Calculated properties

HfScNb$_2$ (#35) | PET-OMat-S (machine-learned potential) | highest zone-center phonon frequency of the computed cell: 198.7 cm⁻¹
LaYCo$_2$Bi$_4$ (#99), superlattice with a 1 + 1 repeat | MACE-MPA-0 (machine-learned potential) | highest zone-center phonon frequency of the computed cell: 157.5 cm⁻¹
Bi4Se2S (R-3m) | GFN1-xTB (tight binding) | highest zone-center phonon frequency of the computed cell: 288.1 cm⁻¹
ordered Li$_{0.5}$Na$_{0.5}$Ta$_{0.5}$Nb$_{0.5}$Se$_3$ (#8), superlattice with a 1 + 1 repeat | PET-OMat-S (machine-learned potential) | highest zone-center phonon frequency of the computed cell: 333.8 cm⁻¹
HfZrFeNi (#38) | SevenNet-0 (machine-learned potential) | highest zone-center phonon frequency of the computed cell: 216.4 cm⁻¹
CsAuHgTeSe (#39), superlattice with a 1 + 1 repeat | PET-OMat-S (machine-learned potential) | highest zone-center phonon frequency of the computed cell: 209.9 cm⁻¹
Sn$_2$Ge$_2$SPoTe$_2$ (#42), superlattice with a 1 + 1 repeat | PET-MAD-S 1.6 (machine-learned potential) | highest zone-center phonon frequency of the computed cell: 254.9 cm⁻¹
La$_2$Ir$_3$NiAs$_4$ (#115) | MACE-MPA-0 (machine-learned potential) | highest zone-center phonon frequency of the computed cell: 196.1 cm⁻¹
Ni$_2$AgPb (#139) | EAM (force field) | highest zone-center phonon frequency of the computed cell: 161.4 cm⁻¹
KTiO3 (C2/m) | MACE-MPA-0 (machine-learned potential) | highest zone-center phonon frequency of the computed cell: 902.2 cm⁻¹
CaMgSn$_2$O$_6$ (#38), superlattice with a 1 + 1 repeat | SevenNet-0+D3(BJ) (machine-learned potential) | highest zone-center phonon frequency of the computed cell: 634.4 cm⁻¹
sylvite (KCl) | AM05 | highest zone-center phonon frequency of the computed cell: 123.0 cm⁻¹
CsKNb2N4 (F-43m) | SevenNet-0 (machine-learned potential) | highest zone-center phonon frequency of the computed cell: 1048 cm⁻¹
MgZrNi$_4$ (#216) | DFT (r2SCAN) | highest zone-center phonon frequency of the computed cell: 351.3 cm⁻¹ | ν (Hill average): 0.299 | polycrystalline longitudinal elastic wave velocity v$_l$: 6.038 km/s | shear sound speed (polycrystalline): 3.236 km/s | elastic Debye temperature θ$_D$: 456.1 K
CsKCeI5Br (Cm), 1 + 1 superlattice | MACE-MPA-0+D3(BJ) (machine-learned potential) | highest zone-center phonon frequency of the computed cell: 184.7 cm⁻¹
BaPbZn$_2$Sb$_2$F$_2$ (#99), superlattice with a 1 + 1 repeat | PET-MAD-S 1.6 (machine-learned potential) | highest zone-center phonon frequency of the computed cell: 268.3 cm⁻¹